Calculated properties

When ordered Ta0.5Nb0.5Sb (Imm2, #44) is calculated with DFT (PBEsol), the V/N is 20.6 Å^3/atom. When Pb2HfTiO6 (I4/m) (+1.5% uniaxial strain along [100]) is calculated with DFT (PBE), the V/N is 13.4 Å^3/atom.